At the dielectric-dependent range-separated hybrid r2SCAN level, Pt adsorbed on free-standing single-layer GaS (remark: an unsure charge correction; such values missed their lab check) shows a transition level ε(1−/2−) measured from the VBM of 3.94 eV, a transition level ε(1−/2−) measured down from the CBM of 0.35 eV and a CTL (-1/-2) w.r.t. vacuum of -3.39 eV.
At the HISS level, Re incorporated on the Sn sublattice in rutile tin(IV) oxide (overall spin moment 1 μB when the defect charge is +2, 2 μB when it is +1) (remark: this method missed its lab check) shows a transition level ε(2+/1+) measured from the VBM of 2.09 eV and a transition level ε(2+/1+) measured down from the CBM of 1.96 eV.